Calculated properties

r2SCAN (on a learned potential's structures, which DFT didn't relax again where its forces were small, with any size correction from that potential's own relaxations) predicts that orthorhombic zinc silicon nitride (ion: Li, by: interstitial, directions: 1) has a lithium interstitial migration energy along the most favorable pathway of 1.053 eV.

r2SCAN (on a learned potential's structures, which DFT didn't relax again where its forces were small, with any size correction from that potential's own relaxations) predicts that La₃GaO₆ in Cmc2₁, orthorhombic (ion: Li, by: interstitial, directions: 1) has a lithium interstitial migration energy along the most favorable pathway of 0.168 eV.

r2SCAN (on a learned potential's structures, which DFT didn't relax again where its forces were small, with any size correction from that potential's own relaxations) gives Ba₂PbO₃ in P1̄, triclinic (ion: Li, by: interstitial, directions: 1) a lithium interstitial migration energy along the most favorable pathway of 0.824 eV.

r2SCAN (on a learned potential's structures, which DFT didn't relax again where its forces were small, with any size correction from that potential's own relaxations) predicts that Ba2InTaO6 in Fm-3m (ion: Li, by: interstitial, directions: 1) has a lithium interstitial migration energy along the most favorable pathway of 1.122 eV.

r2SCAN (on a learned potential's structures, which DFT didn't relax again where its forces were small, with any size correction from that potential's own relaxations) gives Li₂ZrTeO₆ in R3, rhombohedral (ion: Li, by: interstitial, directions: 1) a lithium interstitial migration energy along the most favorable pathway of 0.87 eV.

r2SCAN (on a learned potential's structures, which DFT didn't relax again where its forces were small, with any size correction from that potential's own relaxations) gives calcite-type InBO3 in R-3c (ion: Li, by: interstitial, directions: 1) a lithium interstitial migration energy along the most favorable pathway of 0.953 eV.